We ran r2SCAN on HSE06 geometries on Mg on Hf's site next to Ta on Hf's site in HfO2 (Pca21) (charge 0, spin 1/2, about C1 symmetry, nucleus: Ta with 7 O at 1.86 to 2.22 Å, part of the defect, 3.49 Å from the atom with the most spin) (remark: this charge is never the stable one; the electron may be partly the host's own) and found that its integrated spin magnetization in the atom's Voronoi volume is -0.001 electrons.